Calculated properties

formula  symmetry  system  theory  remark  shortest distance between two atoms [Å]
monoclinic C4 Nb2 Ti3  C2/m  -  DFT (r2SCAN)  -  2.095
Ga3N2P  C2  -  DFT (r2SCAN)  -  1.966
monoclinic Ba2 In1 Pt2  C2/c  -  DFT (r2SCAN)  -  2.766
SrTiO3  P21/m  -  DFT (r2SCAN)  -  1.759
CrPd2Au6  C2/m  -  DFT (r2SCAN)  not the ground state  2.805
monoclinic Ag3 Rb1 Te2  C2/m  -  DFT-PBEsol  -  2.725
monoclinic Ga1 Ge4 Ni2 Sc4  C2/m  -  DFT-PBEsol  -  2.342
tetragonal Te4 V1(100)  P4/mcc  19.1 Å thick layer  DFT-PBEsol  doubtful: the cells may differ in a second way, such as a distortion that only some of them made, so their differences needn't come from the stated change  2.710
monoclinic ordered InAs$_{0.4}$Sb$_{0.6}$  Cm  -  DFT (r2SCAN)  -  2.651
monoclinic O6 Pb2 Ru1 Sr1  P2$_{1}$/c  -  DFT-PBEsol  -  1.929
monoclinic La1 O1 Se2 V1  C2/m  -  DFT (r2SCAN)  -  1.979
monoclinic potassium cyanide (KCN)  Cc  -  DFT-PBEsol  -  1.175
monoclinic K1 O6 Pb2 Ru1  P2$_{1}$/c  -  DFT-PBEsol  -  1.911
Au3Sn2Bi2  C2/m  -  DFT (r2SCAN)  -  2.756
monoclinic Mn2 S4 Ti1  Cm  -  DFT-PBEsol  -  2.214
monoclinic Ga1 La4 Sb1  C2/c  -  DFT (r2SCAN)  -  3.157
monoclinic Cu2 Ga1 Y2  C2/c  -  DFT (r2SCAN)  -  2.459
monoclinic platinum digermanide (PtGe$_{2}$)  P2$_{1}$/c  -  DFT (r2SCAN)  -  2.483
monoclinic Cd3 S1 Se2  Cc  -  hybrid DFT (HSE06)  -  2.555
monoclinic Pb1 S1 Se1 Sn1  Cm  -  hybrid DFT (HSE06)  -  2.726
IrCo5  Cm  -  DFT-PBEsol  -  2.415
monoclinic Mo2 Ta5  C2/m  -  DFT (r2SCAN)  -  2.721
CsAg3Se2  C2/m  -  hybrid DFT (HSE06)  -  2.615
tetragonal Cr4 Mo1(101)  I4/m  10.6 Å thick layer  DFT (r2SCAN)  doubtful  2.261
Ni6AuZn5  P2/m  -  DFT (r2SCAN)  -  2.445
Sr3In4Ge2  C2/m  -  DFT (r2SCAN)  -  2.798
Ag2In3  C2/m  -  DFT (r2SCAN)  -  2.921
monoclinic ordered In$_{0.5}$Ga$_{0.5}$P$_{0.75}$As$_{0.25}$  Cm  -  hybrid DFT (HSE06)  -  2.370
monoclinic Sc6 Se5 Zn1  C2/m  -  DFT (r2SCAN)  -  2.633
La6C2N  C2/m  -  DFT-PBEsol  -  2.501
monoclinic Au1 Ga3 Rh1  C2/m  -  DFT (r2SCAN)  -  2.483
double perovskite Ca$_{2}$ScSbO$_{6}$  -  -  hybrid DFT (HSE06)  -  1.978